Computed values

bcc-Mo Σ17(530)[001] STGB (solute: Mn), sitting substitutionally on Mo positions, solute excess counted as 1.15 solute atoms per nm² by r²SCAN (remark: the functionals differ on the solute's moment) -> magnetic moment of the Mn impurity 2.94 μ_B
Mn substituting for Ru at the Σ5 (210)[001] symmetric tilt grain boundary in CsCl-type RuAl, 2.51 solute atoms per nm² by GGA-PBEsol -> magnetic moment of the Mn impurity 2.86 μ_B
Mn-for-Ti substitution at the (101) twin boundary of C54-TiSi2, 1.24 solutes/nm², a < b < c setting by GGA-PBEsol (remark: the functionals differ on the solute's moment) -> magnetic moment of the Mn impurity 0.00 μ_B